When Sr₂LuFeO₆ (Fm3̄m) is calculated with vdW-DF2, the bulk modulus is 135 GPa.

When IrRu₇ (Fm3̄m) is calculated with MACE-MPA-0 (machine-learned potential), the bulk modulus is 341 GPa.

When InB₆As₇ (R3) is calculated with r2SCAN, the bulk modulus is 120 GPa.

We ran MACE-MPA-0 (machine-learned potential) on Hf2ZnAl (P4/mmm) and found that its bulk modulus is 107 GPa.

When SnSi₃Bi₄S₄ (P1) is calculated with PET-OMat-S+D3(BJ) (machine-learned potential), the bulk modulus is 24 GPa.

We ran r2SCAN on AgCu₂In₄ (R3̄m) and found that its bulk modulus is 71 GPa.

When NiPtSi₄ (P2₁2₁2) is calculated with MACE-MPA-0 (machine-learned potential), the bulk modulus is 146 GPa.

We ran PBEsol on TiTaNiGa₅ (P4/mmm) (lattice parameters set to TiTaNiAl₅ values) and found that its bulk modulus is 128 GPa.